Calculated properties

crystal, method, result
"3C-SiC:NV⁻ (cap Sn/Ge/Ge, strain ε = (+0.8%, −0.4%, +0.2%))", PBE spin-spin tensor, zero-field splitting D 1537 MHz; rhombic splitting E 137 MHz
"NV⁻ (diamond host, strain (+1, +0.5, 0)%)", VASP (HSE06), zero-field splitting D 3210 MHz; rhombic splitting E 11.6 MHz; contact coupling a of ¹³C at C1 111 MHz; dipolar coupling b of ¹³C at C1 28.2 MHz